First-principles data

Formula  Space group  System  Method  Remark  Result
Ca3PbF8  Pm-3m, No. 221  -  PBEsol+D3  -  B0 92 GPa
CdHgTe2  P3m1  -0.5% uniaxial strain along [11-20]  PET-OMAD-S (machine-learned potential)  without LO-TO splitting  highest Γ-point phonon frequency 143 cm-1
Al6N5P  P3m1, No. 156  -  r²SCAN  -  volume per atom 12 Å3/atom
Ba3Sn2As4  P21/c, No. 14  +3.6% strain applied along the [001] axis  r²SCAN  doubtful: the k-points may have missed a band edge, or a crossing of bands  calculated energy gap 1.0 eV